W2MoTc (Fm-3m, No. 225) by r2SCAN -> volume 15.4 Å³/atom
V3PtN (Pm-3m, No. 221) by r2SCAN -> formation energy -0.93 eV/atom
Bi2SnTe4 (R-3m) by r²SCAN+rVV10 -> density 7.30 g/cm³, energy above competing phases -4 meV/atom, cohesive energy 2.91 eV/atom; vs measured: density = 7.49 g/cm³ (trigonal, calculated from lattice parameters)
K2ZnV2O7 (P42/mnm, No. 136) by HSE06 -> calculated least direct gap 4.92 eV
B22P4S3 (R-3m) by HSE06 -> calculated band gap 2.98 eV
SnF4 (I4/mmm), temperature: 300 by Boltzmann equation in PET-MAD, on a structure that the potential relaxed and DFT didn't -> mean lattice thermal conductivity at 300 K by the Boltzmann equation in a learned potential 6.08 W/(m K), lattice thermal conductivity in its best direction at 300 K by the Boltzmann equation in a learned potential 8.43 W/(m K), lattice thermal conductivity in its worst direction at 300 K by the Boltzmann equation in a learned potential 1.40 W/(m K), ratio of the best direction's lattice thermal conductivity to the worst's at 300 K by the Boltzmann equation in a learned potential 6.04, mean lattice thermal conductivity with one isotope of each element at 300 K by the Boltzmann equation in a learned potential 6.11 W/(m K), mean width of the phonons, as a share of their frequency, at 300 K by the Boltzmann equation in a learned potential 3.18 %
chalcopyrite AgInS2 (I-42d), (101) surface by r²SCAN+rVV10 -> surface energy 0.55 J/m2
Sc3S4 (I4/mmm, No. 139) by r²SCAN+rVV10, for its lowest face -> surface energy 0.68 J/m², work function 3.73 eV
Cd2Ge2AsP3 (P2221, No. 17) by HSE06 -> calculated least direct gap 1.32 eV
ThHf3Zr4O16 (I-4m2) by HSE06 -> net magnetic moment 0.00 μB/atom
Cu2HgSnSe2S2 (C2, No. 5) by r2SCAN -> transmittance of daylight through a film 10 nm thick 56 %, plasmonic quality −ε1/ε2 at 633 nm 0.00, reflectance at 633 nm 28 %, contrast of the reflectance between polarisations at 633 nm 6 points, redness a* less yellowness b* -4.0
Ca3FeSb (Pm-3m, No. 221) by r2SCAN -> width of the hyperbolic range of photon energy 0.00 eV, chroma C* 6, lightness L* 78, redness a* -5, yellowness b* 3, least plasma energy over polarisations 3.31 eV
NaLiC12 (P6/mmm) by r2SCAN -> formation energy -0.01 eV/atom
Os2IrAl4 (I4/mmm) by r2SCAN -> bulk modulus 229 GPa
Tl3GeTe3 (R-3, No. 148), temperature: 300 by Boltzmann equation in PET-MAD, on a structure that the potential relaxed and DFT didn't -> mean lattice thermal conductivity at 300 K by the Boltzmann equation in a learned potential 0.37 W/(m K), lattice thermal conductivity in its best direction at 300 K by the Boltzmann equation in a learned potential 0.40 W/(m K), lattice thermal conductivity in its worst direction at 300 K by the Boltzmann equation in a learned potential 0.36 W/(m K), ratio of the best direction's lattice thermal conductivity to the worst's at 300 K by the Boltzmann equation in a learned potential 1.11, mean lattice thermal conductivity with one isotope of each element at 300 K by the Boltzmann equation in a learned potential 0.37 W/(m K), mean width of the phonons, as a share of their frequency, at 300 K by the Boltzmann equation in a learned potential 5.03 %
BaZrSi3O9 (P-6c2, No. 188) by r²SCAN, at 300 K with vibrations -> volume at 300 K with vibrations by r2SCAN 14.43 Å³ per atom
TlPb2 (P-3m1, No. 164) by PBEsol -> density 11.58 g/cm³, energy above competing phases 5 meV/atom, states at Fermi level 0.49 per eV per atom
K6AlAs2 (Ibam, No. 72), (100) slab by r2SCAN -> surface energy 0.19 J/m2
Na2BiSbS4 (P21/m, No. 11) by r2SCAN (remark: without LO-TO splitting) -> highest zone-center phonon frequency 289 cm-1
SiB2S3 (Im-3) by HSE06 -> calculated least direct gap 0.63 eV, density 1.88 g/cm³, energy above competing phases 44 meV/atom
K5CuO4 (P-1, No. 2) by r²SCAN+U -> net magnetic moment 0.00 μB/atom
Y2AsN (R-3m, No. 166) by r2SCAN -> bulk modulus 113 GPa
Ag2NiTeO6 (R3), temperature: 300 by HSE06 -> lattice thermal conductivity in its best direction at 300 K by the Boltzmann equation in HSE06 3.34 W/(m K), mean lattice thermal conductivity with one isotope of each element at 300 K by the Boltzmann equation in HSE06 2.63 W/(m K), share of the heat-carrying phonons' scattering that is by four-phonon collisions at 300 K by the Boltzmann equation in HSE06 11.9 %, free path beyond which half of the heat is carried at 300 K by the Boltzmann equation in HSE06 4.6 nm, lattice thermal conductivity along a at 300 K by the Boltzmann equation in HSE06 3.34 W/(m K), lattice thermal conductivity along b at 300 K by the Boltzmann equation in HSE06 3.34 W/(m K)
Sc2Ti3O9 (Cmcm, No. 63) by HSE06 -> calculated least direct gap 4.57 eV